Simulation summary

Q: What does HSE06+D3 give for a sheet of ZrWMoS6 (Cm, #8) (1L)?
A: The cleavage energy is 0.32 J/m².

Q: What does PBEsol give for the (1 1 0) surface plane of MnFe3 (P4/mmm, #123) (thickness t = 5.9 Å) (remark: doubtful)?
A: The net magnetic moment μ is 1.40 Bohr magnetons per atom.

Task: estimate the MS-PBEl result for the (1 0 0) surface plane of Ag2Al (P4/nmm, #129) (thickness t = 7.1 Å) (remark: doubtful).
Answer: near-Fermi-level density of states (DOS, window half-width ≈ 0.2 eV) 0.390 states/eV per atom

Q: What does MS1 give for V5Ir (Cmmm, #65) (remark: doubtful: it includes the strain energy of another functional's geometry)?
A: The E_f is -0.37 eV/atom.

Task: estimate the PBEsol result for a substitutional molybdenum atom (MoAg) (site 1 of 2) in 4H-elemental silver (P6_3/mmc, #194) (1 out of 36).
Answer: average distance from the dopant site to its 12 nearest neighbors 2.853 Å and lattice volume change on a per-atom basis -0.022 %

Task: estimate the r2SCAN result for a neutral Cl vacancy (2-fold site) in PbCdOCl2 (P21/c) (40-atom cell, from the pure elements).
Answer: formation energy E_f 3.62 eV

Task: estimate the mBEEF result for a substitutional bismuth impurity at the platinum site (BiPt) in L12 PtNi3 (Pm-3m, #221) (1 out of 8) (remark: doubtful).
Answer: net spin magnetic moment per cell 22.01 Bohr magnetons

Task: estimate the PBEsol result for a substitutional tungsten impurity at the niobium site (WNb) in Sc2NbSi2 (P4/mbm, #127) (1 out of 6).
Answer: near-Fermi-level density of states (DOS, window half-width ≈ 0.4 eV) 0.756 states/eV per atom

Q: What does HISS give for a substitutional iron impurity at the nickel site (FeNi) (next to 3 B and 10 Ni) in trinickel boride (P1, #1) (1 out of 24)?
A: The near-Fermi-level density of states (DOS, window half-width ≈ 0.4 eV) is 0.221 states/eV per atom, the spin polarization around the Fermi energy is 1.40 %, the net spin magnetic moment per cell is 14.61 Bohr magnetons and the largest atomic spin magnetic moment is 3.088 Bohr magnetons.

Q: What does PBEsol give for Ba7SrGe4As8 (P1, #1)?
A: The absorption edge at α = 10 μm⁻¹ is 1.244 eV, the reflectivity at 589 nm is 40.12 %, the index of refraction n for 589 nm light is 3.569, the extinction coefficient k at 589 nm is 1.723, the index of refraction n for 193 nm light is 1.211 and the extinction coefficient k at 193 nm is 1.986.

Task: estimate the HSE06 result for the (100) surface of Si7C (I-42m) (12.9 Å film).
Answer: ionization potential (IP) 4.99 eV

Task: estimate the WC result for the (1 0 1) surface plane of indium monotelluride (I4/mcm, #140) (thickness t = 5.4 Å).
Answer: electron affinity (EA) 4.11 eV

Q: What does SevenNet-l3i5 (machine-learned potential) give for PtIn (Pm-3m)?
A: The C11 is 132.5 GPa, the C12 is 141.3 GPa and the C44 is 15.60 GPa.

Task: estimate the SevenNet-l3i5 (machine-learned potential) result for a substitutional chlorine impurity at the oxygen site (ClO) (site 2 of 4) in SrCaRu2O6 (Amm2, #38) (1 out of 18).
Answer: substitution energy E_sub 2.08 eV

Q: What does r2SCAN give for Sb substituting for Mn in tau-MnAl (P4/mmm) (1 in 16) (remark: doubtful)?
A: The net spin magnetic moment per cell is 41.67 Bohr magnetons.

Q: What does PBEsol give for TaIrCo4 (F-43m, #216)?
A: The near-Fermi-level density of states (DOS, window half-width ≈ 0.4 eV) is 1.361 states/eV per atom, the spin polarization around the Fermi energy is -47.09 % and the largest atomic spin magnetic moment is 1.305 Bohr magnetons.

Q: What does r2SCAN give for a neutral indium vacancy defect (VIn) (6-fold site) in Au4In2Sb (P2_1/m, #11) (28-site supercell)?
A: The near-Fermi-level density of states (DOS, window half-width ≈ 0.4 eV) is 0.363 states/eV per atom.

Task: estimate the MGGAC result for the (0 0 1) surface plane of beryllium diphosphide (P4_12_12, #92) (thickness t = 4.2 Å).
Answer: ionization potential (IP) 5.89 eV

Q: What does vdW-DF2 give for the (0001) surface plane of ZrTi6Ge4 (R-3m, #166) (thickness t = 14.0 Å)?
A: The electron work function is 4.86 eV.

Task: estimate the DD-r2SCANH result for α-vanadium(V) oxide.
Answer: theoretical largest gap near E_F 3.981 eV and theoretical E_gap (HOMO-LUMO) 3.981 eV
In experiments on V2O5 (Pmmn), the band gap is 2.23 eV.

Task: estimate the PBEsol result for AgSn4Se5 (I4/m, #87).
Answer: mean atomic volume 24.7 Å^3/atom

Task: estimate the WC result for a neutral arsenic vacancy defect (VAs) in BaHfAs2 (R-3m, #166) (28-site supercell).
Answer: near-Fermi-level density of states (DOS, window half-width ≈ 0.4 eV) 0.352 states/eV per atom

Task: estimate the r2SCAN result for a substitutional bismuth impurity at the strontium site (BiSr) in RaSrBr4 (R-3m, #166) (1 out of 4).
Answer: net spin magnetic moment per cell 0.998 Bohr magnetons and largest atomic spin magnetic moment 0.470 Bohr magnetons

Q: What does PBEsol give for a neutral magnesium vacancy defect (VMg) in Fr2MgH4 (I4/mmm, #139) (63-site supercell) (remark: doubtful: the moment doesn't fit the electron count, so bands are partly filled on this k-mesh)?
A: The net spin magnetic moment per cell is 1.155 Bohr magnetons and the largest atomic spin magnetic moment is 0.238 Bohr magnetons.